DFT results

a-In-Ga-O (cation ratio In:Ga = 2:1), Ga atom (bonded to 4 O; 3.78 Å from the defect) at an O vacancy (charge +2; the missing O was bonded to 4 In; nearest metals In at 2.3 Å, In at 2.4 Å, In at 2.5 Å, In at 2.8 Å and In at 3.0 Å); HSE06 on r2SCAN geometries (remark: such values missed their lab check; a learned potential made the glass); ⁷¹Ga quadrupole coupling constant (C_Q) -10.3 MHz
product adduct in the gas-phase ligand-exchange reaction of MoCl₅ with Al(C₂H₅)₃ to give Mo(C₂H₅)Cl₄ and Al(C₂H₅)₂Cl, doublet; PW6B95-D3(BJ)//ωB97X-D3(BJ) (remark: not checked against measurements); enthalpy minus the summed enthalpies of the isolated reactants, all at 298 K -196.8 kJ mol⁻¹
the aqueous cleavage of the Sn-O bond of Sn(OH)F2-OSn(OH)3 (a cluster model of SnO2) by HCl, 3 further explicit waters, etchant at 1 mol/L, its parts already together, a path on which the metal first binds the new group; r2SCAN-D4/SMD//B3LYP-D4 (remark: this method missed its lab check; the change with temperature is unreliable; the metal has fewer neighbors than in many solids, so may react far more easily than its film; the metal may hold too few waters; ωB97M-V's barriers on metals are below measured ones; forms with a further bridge, which can be much lower, were left out); log10 of the pseudo-first-order Eyring rate constant per bond in s⁻¹ at 80 °C and 1 mol/L preassociated etchant 4.1
amorphous InGaZnO_x (In/Ga/Zn molar ratio 1/4/1), O atom (bonded to 3 Ga; 3.70 Å from the defect) at interstitial H (charge -1; as a hydroxyl; nearest metals Ga at 2.5 Å, Ga at 2.7 Å, In at 2.7 Å, In at 2.7 Å and Zn at 2.8 Å); LAK on r2SCAN geometries (remark: such values missed their lab check; a learned potential made the glass; metals trap two of the electrons, and in HSE06 such forms are almost never as stable as charge +1; includes a lasting rearrangement of the glass); ¹⁷O quadrupole coupling C_Q (eQV_zz/h) 5.05 MHz